DFT results

DFT-r2SCAN predicts that MgNi4O5 in P4/mmm has a maximum atom-resolved spin moment of 1.680 μ_B.